[r2SCAN] non-crystalline Ga2O3, Ga atom (bonded to 5 O; 3.77 Å from the defect) at interstitial H (charge +1; as a hydroxyl; nearest metals Ga at 2.3 Å, Ga at 2.6 Å, Ga at 2.7 Å, Ga at 2.7 Å and Ga at 2.9 Å) (remark: not checked against measurements; a learned potential made the glass; without the cell's charged background, about 0.2 eV higher per unit of positive charge; with the core hole its sign may differ): initial-state chemical shift of the Ga 1s binding energy from its mean in the defect-free film = 0.32 eV, initial-state Ga 1s core-level binding energy shift relative to the same atom in the defect-free structure = 0.14 eV